1. B$_4$BeFe in F$\bar{4}$3m, No. 216: PBE heat of formation 0.2 eV atom⁻¹
2. Fe$_2$GaTa in Fm$\bar{3}$m, No. 225: r²SCAN heat of formation -0.2 eV atom⁻¹
3. α-Al$_2$BaGe$_2$: r²SCAN heat of formation -0.5 eV atom⁻¹
4. ZrVI6 in R3: r2SCAN+rVV10 heat of formation -1.0 eV atom⁻¹
5. Cl$_2$F$_3$Sb in Cm, No. 8: r²SCAN heat of formation -1.8 eV atom⁻¹
6. BaFe$_3$O$_7$Y in P312, No. 149: r²SCAN heat of formation -2.4 eV atom⁻¹
7. RhSn$_4$ in Pmma, No. 51: r²SCAN heat of formation -0.2 eV atom⁻¹
8. MoN$_3$Y in Pnma, No. 62: r²SCAN heat of formation -1.1 eV atom⁻¹
9. Ag$_2$CrO$_2$ in P$\bar{3}$m1, No. 164: r²SCAN heat of formation -1.3 eV atom⁻¹
10. BeMnSiO4 in Pc: r2SCAN+U heat of formation -2.8 eV atom⁻¹
11. FeN$_2$W in P6$_3$/mmc, No. 194: r²SCAN heat of formation -0.3 eV atom⁻¹
12. C$_3$Nb$_7$Te$_8$ in P$\bar{3}$m1, No. 164: PBE heat of formation -0.5 eV atom⁻¹
13. Mg$_2$PdPrSn in I4/mmm, No. 139: PBEsol heat of formation -0.7 eV atom⁻¹
14. Mo$_2$Rb$_5$S$_{10}$Sc$_3$ in C2/m, No. 12: r2SCAN+rVV10 heat of formation -1.6 eV atom⁻¹
15. Br$_6$Mg$_2$Zr in P2$_1$/m, No. 11: r2SCAN+rVV10 heat of formation -1.6 eV atom⁻¹
16. Ba$_2$F$_8$Hf in Pnma, No. 62: HSE06 heat of formation -4.1 eV atom⁻¹